Simulation summary

crystal, symmetry, theory, result
In15Bi, P-6m2, r2SCAN, mean In Bader volume 26.6 Å³; mean Bi Bader volume 31.8 Å³
orthorhombic Zr₄RuPd intermetallic, "Cmmm, #65", r2SCAN, mean Zr Bader volume 17.2 Å³; mean Ru Bader volume 24.3 Å³; mean Pd Bader volume 22.1 Å³
K2NaAgF6, Fm-3m, r2SCAN, mean K Bader volume 20.1 Å³; mean Na Bader volume 7.2 Å³; mean Ag Bader volume 12.0 Å³; mean F Bader volume 15.7 Å³
orthorhombic lanthanum yttrium gallium germanide (LaYGaGe), "Amm2, #38", r2SCAN, mean La Bader volume 25.1 Å³; mean Y Bader volume 18.9 Å³; mean Ga Bader volume 26.9 Å³; mean Ge Bader volume 30.9 Å³
Ca2Au3Zn4Ge, P-4m2, r2SCAN, mean Ca Bader volume 14.4 Å³; mean Au Bader volume 27.8 Å³; mean Zn Bader volume 15.8 Å³; mean Ge Bader volume 21.6 Å³
rhombohedral cobalt platinum fluoride (CoPtF₆), "R3̄, #148", r2SCAN+U, mean Co Bader volume 8.9 Å³; mean Pt Bader volume 12.2 Å³; mean F Bader volume 12.9 Å³
tetragonal cobalt rhodium arsenide (CoRhAs), "P4/nmm, #129", r2SCAN, mean Co Bader volume 10.0 Å³; mean Rh Bader volume 15.5 Å³; mean As Bader volume 13.7 Å³
Zr3NbIn2, Cmmm, r2SCAN, mean Zr Bader volume 17.8 Å³; mean Nb Bader volume 23.6 Å³; mean In Bader volume 26.1 Å³